## reaction Ru(acac)2(CO)2* → Ru(CH3C(O)CHC(CH2)O)(acac)(CO)2* + H* on Ru(10-15) precovered with 8.9 H per nm², 1.69 nm² cell, acac: acetylacetonate
optB88-vdW//rev-vdW-DF2 results
remark: the same calculation in rev-vdW-DF2 missed its lab check on clean surfaces' barriers; any barrier to entering the layer is left out
transition-state energy relative to the gas-phase reactant: -1.65 eV

## formation of Ir(CH2CHCH2)2* and CH2CHCH2* from Ir(CH2CHCH2)3* on the (111) facet of Ir already carrying 3.1 CH2CHCH2* per nm², cell cross-section 1.61 nm^2
RPBE//rev-vdW-DF2 results
remark: any barrier to entering the layer is left out
transition-state energy relative to the gas-phase reactant: 2.19 eV